Computed values

With DFT (r2SCAN), we obtain for monoclinic Zn8BS9 (Cm, monoclinic) (near pair) (remark: doubtful) a pair interaction energy E_int (negative values indicate attraction) of -0.967 eV. With rVV10, we obtain for an antimony substitutional on tantalum (SbTa) (next to 3 S and 3 Se) in trigonal Mo2Ta2S5Se3 (P3m1, trigonal) (on 1 of 6 sublattice sites) a mean density of states in a window of roughly ±0.4 eV centred on E_F of 0.347 states/eV per atom. With DFT (PBEsol), we obtain for a (11-20) slab of rhombohedral B2PSb (R3m, rhombohedral) (8.6 Å thin film) (remark: doubtful: the gap is so narrow that the bands may be crossed or inverted) a calculated smallest direct gap of 0.217 eV. Calculations on a (11-20) slab of rhombohedral lithium niobite (LiNbO2) (R3m, rhombohedral) (10.1 Å thin film) with HISS+SOC yield a calculated smallest direct gap of 1.221 eV. Calculations on a neutral tantalum-on-aluminum antisite (TaAl) in tetragonal AlPd6Ta (P4/mmm, tetragonal) (32-atom supercell) with hybrid DFT (HSE06) yield a mean density of states in a window of roughly ±0.4 eV centred on E_F of 0.403 states/eV per atom. Calculations on K7NaO4 (Imm2) with LMBJ yield an electron band mass of 0.65 mₑ. Calculations on the neutral cobalt vacancy (VCo) (14-fold site) in tetragonal Al5Co3Ru2 (P4/mmm, tetragonal) (40-atom supercell) with DFT (PBEsol) yield a mean density of states in a window of roughly ±0.4 eV centred on E_F of 0.574 states/eV per atom. Calculations on a neutral hydrogen interstitial defect (H_i) in tetragonal Pd8Sc2Te (P4/mmm, tetragonal) (33-atom supercell) with hybrid DFT (HSE06) yield a mean density of states in a window of roughly ±0.4 eV centred on E_F of 0.200 states/eV per atom. Calculations on trigonal ZnTlLiSe2 (P3m1, trigonal) with r2SCAN+rVV10 yield a lattice constant a of 4.138 angstrom and a c of 7.907 angstrom. Calculations on UB2C (Pmma) with DFT (r2SCAN) yield a mean density of states in a window of roughly ±0.2 eV centred on E_F of 1.078 states/eV per atom. Calculations on KNaCd2Sb2 (P-3m1) with DFT (r2SCAN) yield a calculated smallest direct gap of 0.280 eV. With r2SCAN+SOC, we obtain for a selenium substitutional on bromine (SeBr) in tetragonal Y2O2BrI (P4mm, tetragonal) (on 1 of 4 sublattice sites) a total spin moment m_s of the cell of 0.961 Bohr magnetons and a magnitude of the largest atomic orbital magnetic moment of 0.005 Bohr magnetons.